Formula	Space group	Case	Functional	Remark	Result	lab value
Ga2Zn3Mg3	Cmcm	-	r2SCAN	-	heat of formation -0.10 eV/atom	-
PtHf3S4Te4	P2/m	neutral native S interstitial, simulation box of 24 atoms	HSE06+D3(BJ)	-	electronic density of states near the Fermi level (within about 0.4 eV) 0.180 states/eV per atom	-
SnZnCs2Te4	I-42m	(100) face, d_slab = 9.0 Å	PET-MAD-S 1.6 (machine-learned potential)	-	E_surf 0.20 J m⁻²	-
Ag2SrSbAs	P4/nmm	(100) face, d_slab = 6.9 Å	PET-MAD-S 1.6 (machine-learned potential)	-	E_surf 0.62 J m⁻²	-
MnPbBr4	P2/m	freestanding sheet, 1-layer	LDA	-	largest on-site spin moment 4.342 μ_B	-
Ni2PdPtFe2	P4/mmm	(101) face, d_slab = 10.2 Å	HSE06	doubtful: the cells may be in different spin or electronic states, so their differences needn't come from the stated change	magnetization M 1.48 μB per atom	-
monoclinic ruthenium tetraphosphide	-	-	HSEsol	-	calculated min. direct gap 1.580 eV	band gap 0.38 eV (r, CdP4 type, powder, 300 to 500 K, thermal gap, twice the resistivity activation energy, resistivity vs temperature)
Al2InN3	Cc	neutral N monovacancy (site 2 of 3), 36-atom supercell, referenced to the pure elements	HSE06	doubtful: it includes the strain energy of another functional's geometry	defect formation enthalpy ΔHf 4.48 eV	-
rutile-type ruthenium(IV) oxide	-	(100) face, d_slab = 6.7 Å	PBEsol	-	electronic density of states near the Fermi level (within about 0.2 eV) 0.686 states/eV per atom	-
CuRu2Ti3	P4/mmm	-	PBEsol	-	heat of formation -0.52 eV/atom	-
Ir4Pt5	I4/mmm	(100) surface, 12.4 Å film	PBEsol	-	electronic density of states near the Fermi level (within about 0.2 eV) 1.610 states/eV per atom	-
ZnPd6Si	I4/mmm	(100) face, d_slab = 8.1 Å	HSE03	-	calculated electronic band gap 0.00 eV	-
Pd5Fe	-	(010)-cut slab, ~11 Å thick, outermost Pd replaced by Ni	HSE03	doubtful: the result may owe much to the strain of another method's geometry	magnetization M 1.12 μB per atom	-
AlSrSiH	P3m1	(11-20) face, d_slab = 8.4 Å	r2SCAN	-	electron affinity 3.29 eV	-
Cu9Al2Ge	P4/mmm	neutral Cu vacancy (site 1 of 4), 48-atom cell, from the pure elements	PBEsol	-	defect formation enthalpy ΔHf 0.62 eV	-
Ni7Ti5	P-3m1	-	PBEsol	-	heat of formation -0.38 eV/atom	-
Rb2TeSe2	Cmc2_1	-	SG4	-	direction-averaged hole mass mh (harmonic mean) 0.474 m_0; polycrystalline shear modulus in the Voigt-Reuss-Hill approximation 11.52 GPa; VRH Young's modulus 28.26 GPa; Poisson's ratio (Hill) 0.227; isotropic aggregate VP 2.682 km/s; transverse acoustic velocity vT in polycrystalline form 1.594 km/s	-
PdAuBi4	P21/c	-	PET-OMat-S (machine-learned potential)	-	polycrystalline shear modulus in the Voigt-Reuss-Hill approximation 14.51 GPa; VRH Young's modulus 40.59 GPa; Poisson's ratio (Hill) 0.399; isotropic aggregate VP 2.752 km/s; transverse acoustic velocity vT in polycrystalline form 1.128 km/s; Debye temperature from elastic wave velocities 125.7 K	-
GaHf2As3	P-4m2	-	AM05	-	electronic density of states near the Fermi level (within about 0.4 eV) 0.354 states/eV per atom	-
Ru3V	P6_3/mmc	(0001) face, d_slab = 8.4 Å	mBEEF	-	electronic density of states near the Fermi level (within about 0.2 eV) 0.927 states/eV per atom	-
AlIrRuZr	F-43m	(110) face, d_slab = 4.4 Å	HSE06	-	workfunction 4.14 eV	-
SrRh2Zn	R-3m	-	HSE06	doubtful: it includes the strain energy of another functional's geometry	heat of formation -0.39 eV/atom	-
RaGa2Br6	-	neutral Ra vacancy in a sheet, 36-atom cell	MS1	-	electron affinity 6.27 eV	-
ZnScMg2	I4/mmm	-	SOGGA	-	electronic density of states near the Fermi level (within about 0.2 eV) 0.456 states/eV per atom	-
SnPd6La2	P-3m1	-	rev-vdW-DF2	-	electronic density of states near the Fermi level (within about 0.2 eV) 0.603 states/eV per atom	-
Pd5NbMg4	P4/mmm	-	r2SCAN+rVV10	-	electronic density of states near the Fermi level (within about 0.2 eV) 0.392 states/eV per atom	-
VW2Si6	I4/mmm	(110) surface, 4.5 Å film	PET-MAD-S 1.6 (machine-learned potential)	-	E_surf 2.31 J m⁻²	-
SnPtHf6	Pm-3	Fe at the Pt position, site fraction 1/4	PBEsol	-	substitution energy 3.01 eV	-
WMo5Al2	P-4m2	neutral W vacancy, 32-atom cell	r2SCAN	-	average displacement of first-nearest-neighbor atoms away from the defect site -0.004 Å; largest atomic shift in the host crystal 0.088 Å	-
Tl4SSe	P-1	-	r2SCAN	-	compression modulus 16 GPa	-
Li2MnSnSe4	I-4	neutral Sn vacancy, 32-atom cell, from the pure elements	PBEsol	-	defect formation enthalpy ΔHf 3.93 eV	-
Cs2Ni3Te4	Fmmm	-	r2SCAN	doubtful	direction-averaged hole mass mh (harmonic mean) 0.796 m_0	-